Calculated properties

Formula & Symmetry & Case & Functional & Remark & Result \\
\hline
monoclinic HfO₂ & - & calcium on the hafnium site, spin state with total moment 0 μB for defect charge 0 and 1 μB for defect charge -1, metastable form of the defect at charge -1 & HSE & one charge is never the lowest (negative U); one vibration describes it poorly; such values missed their lab check & 1D effective phonon energy ħΩ, charge 0, 0/-1 CCD 81 meV; SHR in charge state -1, from the geometry of charge state 0 95; 1D effective phonon energy ħΩ, charge -1, 0/-1 CCD 42 meV \\
anatase-type TiO₂ containing 1 oxygen vacancy and 1 Ti-site Ca for every 12 formula units & - & lowest-energy ordering found, mechanically free, monoclinic Cm, ideal anatase axes chosen so that a ≤ b & DFT-LDA & not checked against measurements & lattice constant a 3.733 Å; unit-cell dimension b 3.735 Å; lattice parameter c 9.833 Å; V/Z 34.28 Å3; largest absolute difference between a cell angle and 90° 0.3 deg \\
zinc-blende SiGe & F-43m & P on Ge's site next to interstitial O, an ordered alloy, in its lowest form at each charge & DD-r²SCAN & not checked against measurements & V_rel (q = +1, EF = VBM) 7.3 Å3; ΔV_rel (q = +1, EF = EC) 4.6 Å3; minimum dE_f/dε over defect orientations for biaxial tensile strain in the (001) plane, q = +1, EF at the VBM -58 meV/%; (dE_f/dε_∥)_max over orientations, (001) biaxial strain, tension positive, q = +1, EF = E_VBM -47 meV/%; minimum ∂E_form/∂ε over orientations, uniaxial tension along [110] with lateral relaxation, charge state +1, Fermi level at Ev -76 meV/%; strain coefficient of the formation energy (tension positive) for uniaxial loading along [110] with free lateral relaxation, most positive over orientations, charge +1, Fermi level at EV 21 meV/% \\
the gas-phase dissociative electron attachment e⁻ + TiCpMe → TiCp + CH3⁻ & - & - & B2GP-PLYP-D3(BJ)//ωB97X-D3(BJ) & not checked against measurements; a ground state's spin is unsure & thermodynamic energy threshold E_thr at 0 K 3.00 eV \\
polar orthorhombic (Pca21) ZrO₂ with Sc on 12.5% of the cation sites and Nb on 12.5% of the cation sites & - & zero stress, one Zr₂₄Sc₄Nb₄O₆₄ special quasirandom structure (SQS) & r²SCAN+rVV10 & - & cell volume per cation 33.36 Å3; mean polar displacement of the anions from their fluorite sites 0.284 Å \\
antipolar Pbca phase of HfO₂ with Al and Ta substituted on 3.12% and 3.12% of the cation sites, respectively & - & zero stress, one Hf₃₀AlTaO₆₄ special quasirandom structure (SQS) & GGA-PBEsol & not checked against measurements & total energy relative to the ferroelectric orthorhombic phase (Pca21) -12.2 meV per formula unit \\
neutral Cu atom interacting with a neutral Se atom in vacuum & - & zero of energy at infinitely separated atoms, lowest electronic state obtained & scalar-relativistic PBE0 & not checked against measurements & pair potential V(r) at r = 1.2 Å 36.38 eV; pair potential V(r) at r = 1.3 Å 21.80 eV; pair potential V(r) at r = 1.4 Å 12.54 eV; pair potential V(r) at r = 1.5 Å 6.593 eV; pair potential V(r) at r = 1.6 Å 2.781 eV; pair potential V(r) at r = 1.8 Å -1.100 eV \\
reaction MoO2Cl2* + H* → MoO2Cl* + HCl* on Si-terminated tetragonal MoSi2(112) precovered with 7.3 H per nm² & - & A = 1.24 nm² & RPBE//rev-vdW-DF2 & the barrier may be far too high, as the path may not begin at the reactant's lowest pose; the surface itself rearranges; the layer rearranges into a higher form than its reference, and a lower one may exist; the clean surface's value is doubtful & TS energy shift, covered minus clean surface, gas-referenced 1.30 eV \\